DFT results

Ba$_{2}$SnPbO$_{6}$ (No. 123) | SevenNet-0 (machine-learned potential) | formation energy: -1.97 eV per atom
CuGaSTe (No. 39) | DFT (PBE) (remark: doubtful: it includes the strain energy of another functional's geometry) | formation energy: -0.33 eV per atom
PbFe$_{2}$F$_{8}$ (No. 97) | PBE+U | formation energy: -2.49 eV per atom
Mn2CoNi5 (Pmmm) | revPBE (remark: doubtful: it includes the strain energy of another functional's geometry) | formation energy: -0.04 eV per atom
MgS (P63mc) | DFT-LDA | formation energy: -1.52 eV per atom; vs experiment: MgS (cubic, Fm-3m): formation enthalpy -345.6 kJ/mol, or -1.791 eV/atom (298 K)
SnGe$_{2}$Se$_{3}$ (No. 71) | PET-OMat-S (machine-learned potential) | formation energy: -0.27 eV per atom
GeTiO$_{4}$ (No. 65) | WC (remark: doubtful: it includes the strain energy of another functional's geometry) | formation energy: -2.43 eV per atom
Pb$_{4}$Sn$_{2}$Bi$_{2}$O$_{13}$ (No. 44) | MACE-MPA-0 (machine-learned potential) | formation energy: -1.37 eV per atom
Co4GeSi3 (P21) | PET-OMat-S (machine-learned potential) | formation energy: -0.50 eV per atom
Hf$_{3}$V$_{2}$Te$_{10}$ (No. 164) | PBE+D3(BJ) | formation energy: -0.59 eV per atom
LuYOsAu (F-43m) | r2SCAN meta-GGA | formation energy: -0.55 eV per atom
EuCu5InAl6 (Imm2) | PBE+U | formation energy: -0.25 eV per atom
KBi$_{2}$ (No. 227) | LAK | formation energy: -0.26 eV per atom
NbP (P63/mmc), started as NiAs type | RPBE | formation energy: -0.95 eV per atom
MgNiTi$_{4}$O$_{8}$ (No. 216) | DFT (PBEsol) | formation energy: -2.71 eV per atom
K$_{2}$VO$_{3}$ (No. 63) | PBE+U | formation energy: -2.28 eV per atom
PbSrCuO3 (Imm2) | PBE+rVV10L (remark: doubtful: it includes the strain energy of another functional's geometry) | formation energy: -1.53 eV per atom
GaAlAsSb (No. 160) | PET-OMat-S (machine-learned potential) | formation energy: -0.22 eV per atom
Ga$_{2}$PBr (No. 160) | PBE+D3(BJ) | formation energy: -0.29 eV per atom
Pb$_{2}$HfTiO$_{6}$ (No. 25) | SevenNet-l3i5 (machine-learned potential) | formation energy: -2.44 eV per atom
In$_{6}$P$_{5}$As (No. 156) | r2SCAN+rVV10 (remark: doubtful: it includes the strain energy of another functional's geometry) | formation energy: -0.33 eV per atom
BeHgZnTe$_{3}$ (No. 8) | DFT (PBEsol) | formation energy: -0.28 eV per atom
Ho$_{5}$Mn$_{3}$Ga$_{2}$ (No. 199) | DFT (PBE) | formation energy: -0.08 eV per atom
Cd5ZnS5Se (P31m) | PET-OMat-S (machine-learned potential) | formation energy: -0.66 eV per atom
ZnSnCl6 (R-3) | DFT (PBE) | formation energy: -0.91 eV per atom
NiSi (P63/mmc) | DFT-LDA (remark: doubtful: it includes the strain energy of another functional's geometry) | formation energy: -0.03 eV per atom; vs experiment: NiSi (Pnma): formation enthalpy -20.6 kcal/mol (298 K)
BaZrIr$_{6}$Si$_{4}$ (No. 191) | DFT (PBEsol) | formation energy: -0.66 eV per atom
orthorhombic ZnSiN$_{2}$ (No. 33) | PET-OMAD-S (machine-learned potential) | formation energy: -0.93 eV per atom
Mn$_{3}$Fe$_{3}$Ge$_{2}$ (No. 166) | SevenNet-l3i5 (machine-learned potential) | formation energy: -0.15 eV per atom
PbZnSeTe (No. 160) | SevenNet-0 (machine-learned potential) | formation energy: -0.48 eV per atom
Hf$_{2}$ZrTiO$_{8}$ (No. 21) | DFT-LDA (remark: doubtful: it includes the strain energy of another functional's geometry) | formation energy: -3.90 eV per atom
Cd$_{2}$Hg$_{2}$S$_{3}$Se (No. 156) | DFT (PBEsol) | formation energy: -0.38 eV per atom